First-principles data

Calculations on intermetallic PtFe15 (Pm-3m) with GGA-PBEsol yield a heat of formation of 0.00 eV/atom. With MACE-MPA-0 (machine-learned potential), we obtain for barium magnesium phosphide (BaMg2P2) (I4/mmm) a heat of formation of -0.88 eV/atom. With GGA-PBEsol, we obtain for CsYMnCl6 (P-31m) a heat of formation of -1.84 eV/atom. Calculations on intermetallic Na2Hg2CaBi2 (R-3m) with HSE yield a heat of formation of -0.38 eV/atom.